The reaction O-SiH2(NMe2)* + H2O → O-SiH2(OH)* + HNMe2 (co-reactant's ligand exchange; following O-H* + SiH2(NMe2)2 → O-SiH2(NMe2)* + HNMe2; the grafted Si is bonded to one O of the surface) on OH-terminated α-cristobalite SiO2(101) with 4.9 OH nm⁻² as single silanols (slab area 1.63 nm² per cell) was studied in r2SCAN+rVV10, where its zero-point correction to the barrier height measured from the adsorbed reactants equals 0.01 eV, its ZPE correction to the TS energy (relative to separated reactants) equals 0.12 eV, its vibrational zero-point contribution to the adsorption energy ΔE_ads in the pre-reaction complex equals 0.11 eV and its ZPE correction to the reaction energy from separated reactants to separated products equals 0.09 eV. Within r2SCAN+rVV10, the reaction Si-H* + Ti(OMe)4 → Si-Ti(OMe)3* + MeOH (ligand exchange on a hydrogen-ended surface) on hydrogen-passivated Si(100)-2×1 surface with one H bonded to each dimer Si atom (slab area 1.18 nm² per cell) is found to have a zero-point correction to the barrier height measured from the adsorbed reactants of -0.01 eV, a ZPE correction to the TS energy (relative to separated reactants) of 0.00 eV, a vibrational zero-point contribution to the adsorption energy ΔE_ads in the pre-reaction complex of 0.01 eV and a ZPE correction to the reaction energy from separated reactants to separated products of 0.07 eV.